Computed values

With HSE06, we obtain for a (010) slab of Ba7B4S13 (C2/c) (S termination above 2 S, from the bulk band edges) an ionization potential (IP) of 5.39 eV. Calculations on a (10-11) slab of HfSr4O6 (R-3c) (O termination above 2 Sr, from the bulk band edges) with r2SCAN yield an ionization potential (IP) of 3.82 eV. Calculations on a (001) slab of beta-FeSe (P4/nmm) (Se termination above 2 Fe, from the bulk band edges) with r²SCAN+rVV10 yield an ionization potential (IP) of 4.94 eV. With r²SCAN+rVV10, we obtain for a (10-1) slab of ordered SnSe1.5S0.5 (P-1) (Se (out of Sn2Se3) termination above S, Sn2Se2 (out of Sn2Se3) and Sn2Se3, from the bulk band edges) an ionization potential (IP) of 6.69 eV. With r²SCAN+rVV10, we obtain for the (101) surface of BeSnSb2 (I-42d) (ending in half a plane of Sb over Be, from the bulk band edges) an ionization potential (IP) of 4.37 eV. With HSE06, we obtain for a (101) slab of zircon-type YAsO4 (Y termination above 2 O, from the bulk band edges) an ionization potential (IP) of 6.88 eV. With r²SCAN+rVV10, we obtain for the (010) surface of C2H5AgN2O5 (P21/c) (ending in 2 O over H, from the bulk band edges) an ionization potential (IP) of 6.10 eV. With HSE06, we obtain for a (110) slab of ordered CuAlTe1.5Se0.5 (C2) (Se termination above Al, from the bulk band edges) an ionization potential (IP) of 5.56 eV.